r²SCAN gives a fluorine interstitial defect in tetragonal Ru5Ta3B2 (P4/mbm, no. 127) a binding energy of an extra fluorine atom to the host lattice of -0.64 eV, an excess volume of the cell with one added F atom over the pristine cell of 11.2 Å3 and a Δμ_tot of the cell upon incorporation of a single F atom of 0.00 Bohr magnetons. r²SCAN gives a fluorine interstitial defect in monoclinic Pt7Ni5 (C2/m, no. 12) a binding energy of an extra fluorine atom to the host lattice of 0.31 eV, an excess volume of the cell with one added F atom over the pristine cell of 14.6 Å3 and a Δμ_tot of the cell upon incorporation of a single F atom of 1.32 Bohr magnetons. GGA-PBEsol gives a fluorine interstitial defect in monoclinic Li5As4 (C2/m, no. 12) a binding energy of an extra fluorine atom to the host lattice of 3.83 eV, an excess volume of the cell with one added F atom over the pristine cell of 12.0 Å3 and a Δμ_tot of the cell upon incorporation of a single F atom of 0.00 Bohr magnetons. r²SCAN predicts that interstitial F in V4SiC2 (Cmcm) has a binding energy of an extra fluorine atom to the host lattice of 0.31 eV, an excess volume of the cell with one added F atom over the pristine cell of 10.0 Å3 and a Δμ_tot of the cell upon incorporation of a single F atom of 0.00 Bohr magnetons. r²SCAN predicts that interstitial F in Y2PtGe (P21/m) has a binding energy of an extra fluorine atom to the host lattice of 4.31 eV, an excess volume of the cell with one added F atom over the pristine cell of 5.2 Å3 and a Δμ_tot of the cell upon incorporation of a single F atom of 0.00 Bohr magnetons. r²SCAN gives a fluorine interstitial defect in hexagonal Ga12Pt7Sr2 (P-6, no. 174) a binding energy of an extra fluorine atom to the host lattice of 3.05 eV, an excess volume of the cell with one added F atom over the pristine cell of 14.0 Å3 and a Δμ_tot of the cell upon incorporation of a single F atom of 0.00 Bohr magnetons. BEEF-vdW predicts that a fluorine interstitial defect in orthorhombic PtTiSi (Pnma, no. 62) has a binding energy of an extra fluorine atom to the host lattice of 0.84 eV, an excess volume of the cell with one added F atom over the pristine cell of 10.0 Å3 and a Δμ_tot of the cell upon incorporation of a single F atom of 0.00 Bohr magnetons. r²SCAN gives a fluorine interstitial defect in rhombohedral V3N2 (R-3c, no. 167) a binding energy of an extra fluorine atom to the host lattice of 1.20 eV, an excess volume of the cell with one added F atom over the pristine cell of 5.6 Å3 and a Δμ_tot of the cell upon incorporation of a single F atom of 1.93 Bohr magnetons. r²SCAN gives interstitial F in Pd15InBi4 (P4/mmm) a binding energy of an extra fluorine atom to the host lattice of 1.14 eV, an excess volume of the cell with one added F atom over the pristine cell of 16.7 Å3 and a Δμ_tot of the cell upon incorporation of a single F atom of 0.00 Bohr magnetons. r²SCAN predicts that a fluorine interstitial defect in monoclinic HfSi2O6 (C2/c, no. 15) has a binding energy of an extra fluorine atom to the host lattice of 0.06 eV, an excess volume of the cell with one added F atom over the pristine cell of 5.7 Å3 and a Δμ_tot of the cell upon incorporation of a single F atom of 1 Bohr magnetons. GGA-PBEsol predicts that interstitial F in HfZrN2 (R-3m) has a binding energy of an extra fluorine atom to the host lattice of -0.20 eV, an excess volume of the cell with one added F atom over the pristine cell of 11.2 Å3 and a Δμ_tot of the cell upon incorporation of a single F atom of 0.00 Bohr magnetons. r²SCAN predicts that a fluorine interstitial defect in trigonal Ni31Si12 (P321, no. 150) (remark: with the framework broken) has a binding energy of an extra fluorine atom to the host lattice of -0.05 eV.